{"compound": "SnGeO4", "space_group": "Pmn21", "system": "In substituting for Sn, 1 in 4", "method": "DFT-PBEsol", "remark": "doubtful", "net spin moment of the cell [μB]": 0.349, "largest spin moment on one atom [μB]": 0.071}
{"compound": "Cs3CuO", "space_group": "P63/mmc", "method": "MACE-MPA-0 (machine-learned potential)", "elastic constant C44 [GPa]": 4.80, "highest zone-centre vibration of the computed cell [cm⁻¹]": 262.2, "Poisson's ratio (Hill average)": 0.266, "longitudinal speed of sound in a polycrystal [km/s]": 2.229, "transverse speed of sound in a polycrystal [km/s]": 1.259, "elastic Debye temperature [K]": 122.4}
{"compound": "GeSi₂N₄", "space_group": "Pm, monoclinic", "system": "Se(N) (site 6 of 8), 1 out of 16", "method": "hybrid DFT (HSE06)", "calculated widest gap near the Fermi level [eV]": 1.724, "calculated gap between filled and empty levels [eV]": 1.602, "net spin moment of the cell [μB]": 1, "largest spin moment on one atom [μB]": 0.091}
{"compound": "AlGaIn₂As₄", "space_group": "Pmm2, orthorhombic", "system": "neutral Al(Ga), cell size N_atoms = 32", "method": "HSE06@PBE", "calculated widest gap near the Fermi level [eV]": 1.014, "calculated gap between filled and empty levels [eV]": 1.014}
{"compound": "ε-InAu₃", "system": "(100) surface plane, slab thickness = 9.4 Å", "method": "revPBE", "remark": "doubtful: the k-mesh, or the interpolation on it, may be too coarse", "density of states within about 0.2 eV of the Fermi level [states/eV per atom]": 0.411}
{"compound": "TaNb2P3", "space_group": "P-6m2", "method": "DFT-PBE", "lattice constant a [Å]": 3.329, "lattice constant c [Å]": 10.01}
{"compound": "SnSi2N4", "space_group": "P21/m", "system": "(010) surface, 4.6 Å film", "method": "DFT (r2SCAN)", "electron affinity [eV]": 5.6}
{"compound": "LiNa₅C₆", "space_group": "Imm2, orthorhombic", "system": "(010) surface plane, slab thickness = 6.1 Å", "method": "DFT (LDA)", "electron affinity [eV]": 1.5}
{"compound": "Hf₂S₂SeTe", "space_group": "Pm, monoclinic", "system": "2D form, 1L nanosheet", "method": "DFT (r2SCAN)", "electron affinity [eV]": 4.8}
{"compound": "Co2HfSi2", "space_group": "I4/mmm", "system": "neutral Hf vacancy, 25-atom cell", "method": "DFT (LDA)", "density of states within about 0.4 eV of the Fermi level [states/eV per atom]": 0.543}
{"compound": "rock-salt AgBr", "space_group": "Fm-3m", "method": "DFT-PBE", "bulk modulus [GPa]": 39, "experimental value": "bulk modulus 40.6 GPa"}
{"compound": "Pd₂SrAs₂", "space_group": "I4/mmm, tetragonal", "system": "neutral Va(As), 25-atom cell, μ_i = μ_i(pure element)", "method": "DFT-PBE", "formation energy [eV]": 1.4}
{"compound": "SnSSe", "space_group": "P6₃mc, hexagonal", "system": "2D form, 1L nanosheet", "method": "PBE+D3(BJ)", "cleavage energy [J/m2]": 0.3}
{"compound": "In₃AsSb₂", "space_group": "I4̄m2, tetragonal", "system": "(100) surface plane, slab thickness = 4.6 Å", "method": "HSE03", "ionization energy [eV]": 5.1}
{"compound": "tetragonal HfO₂", "system": "(100) surface plane, slab thickness = 3.6 Å", "method": "DFT-PBEsol", "surface energy [J/m2]": 1.0}
{"compound": "Ag₃Ca", "space_group": "Pm3̄m, cubic", "method": "DFT-PBE", "highest zone-centre vibration of the computed cell [cm⁻¹]": 187.1, "Drude plasma energy (mean over directions) [eV]": 7.277, "resistivity times mean free path, ρλ (mean over directions) [10⁻¹⁶ Ω m²]": 9.519, "energy of mixing from Ca and Ag in the Fm-3m structure [meV/atom]": -150.9}